Calculated properties

Compound & Symmetry & Case & Functional & Remark & Result \\
\hline
silyl-transfer reaction CuI + Si$_{2}$Cl$_{6}$ → Cu(SiCl$_{3}$) + SiCl$_{3}$I in the gas phase & - & - & ωB97M-V//ωB97X-D3(BJ) & not checked against measurements & reaction enthalpy at 298 K 20.5 kJ/mol; Gibbs energy of reaction at 100 °C and 1 bar 11.7 kJ/mol; Gibbs energy of reaction at 200 °C and 1 bar 8.6 kJ/mol; Gibbs energy of reaction at 300 °C and 1 bar 5.5 kJ/mol; Gibbs energy of reaction at 400 °C and 1 bar 2.3 kJ/mol \\
GaAs & F$\bar{4}$3m & ordered alloy with Si substituting for 1 of 8 Ga atoms, charge-neutral Ga$_{7}$SiAs$_{8}$ cell with F$\bar{4}$3m symmetry, sheared on the (111) plane in the [11$\bar{2}$] direction, remaining stresses relaxed to zero & r²SCAN & - & strain normal to the plane (at 42% shear strain) -1.5 %; strain normal to the plane (at 43.8% shear strain) -1.8 %; strain normal to the plane (at 44.6% shear strain) -1.8 % \\
bare C54-TiSi2(001) & - & Si atom (bonded to 2 F, and to 2 Si of the surface) of intact adsorbed SiF2, coverage 0.64 per nm² & RPBE ΔSCF on r²SCAN+rVV10 geometries & its lab check passed, but had no case like this; the thin slab distorts; the surface is metastable, as it has a lower form; a bond of the surface opens & core-level Si 2p3/2 binding energy (from the Fermi level, calibrated to one measured line) 100.72 eV; core-level Si 2p3/2 binding-energy shift (relative to the substrate's own line) 1.64 eV \\
Ge at the coincidence interface of Mo(110) with bcc Ta(110) & - & one solute atom per 0.63 nm², matched at 9:8 surface cells, rotated by 19.5°, Ta strained by 1.1% and 1.1% & r²SCAN & not checked against measurements; an idealized interface, with no sites tried inside the Ta; an atom of the conductor has entered the other material & segregation energy from a substitutional site in bulk Mo (negative if bound) (most stable site) -0.92 eV \\
TiN(100) surface without adsorbates & - & one impact of a neutral 50 eV Ar atom, incident at 55° from the normal, on a line that passes 1.00 Å from N at the top and 0.68 Å from Ti 0.2 Å below the top, slab at 0 K, at the moment of the greatest force on the projectile & r²SCAN+rVV10 on r²SCAN geometries & not checked against measurements; one trajectory, not a mean & potential energy (relative to the slab at rest and the projectile far away) 18.05 eV \\
ordered Mg$_{0.25}$Zn$_{0.75}$Se & P$\bar{4}$3m & Mg-site Li, chemically ordered alloy & r²SCAN with HSE06 band edges & a further charge may be stable; this method missed its lab check & highest stable charge 0.00 e; lowest stable charge -1 e \\
a-SiO$_{2}$ with a free-OH surface coverage of 1.4 groups/nm² & - & etch step (*O)3Si(OH) + H2O(g) + H2O(g) → (*O)2Si(OH)2 + *OH + H2O(g) (H2O breaking the Si-O back bond, with a second H2O as the proton's relay), initial d(Si-O) = 1.62, 1.64, 1.64, 1.66 Å at the reacting Si, 1.66 Å bond broken, cell area 1.45 nm² & HSE06-D3(BJ)//r²SCAN+rVV10 with a ωB97M-V cluster correction & r2SCAN+rVV10 missed its lab check on barriers; a higher saddle may lie on the way; one patch of a glass that a learned potential made; one site of one small amorphous model; the barrier may be largely the molecule's release from another site; the surface is metastable, as it has a lower form & activation barrier (from the adsorbed state) 1.51 eV; transition-state energy (relative to the separated reactants) -0.30 eV; reverse barrier (from the adsorbed products) 2.00 eV \\
baddeleyite (ZrO$_{2}$) & - & Zr-site Si next to a vacant O site, charge +2, at a 4-fold site of O and a 3-fold site of O, C1 symmetry, local vibrational mode: the highest of 2, mainly a stretch of O-Si & PBEsol at r²SCAN's lattice & its lab check passed, but had no case like this; may lie within the host's longitudinal optical band & harmonic wavenumber 816 cm-1 \\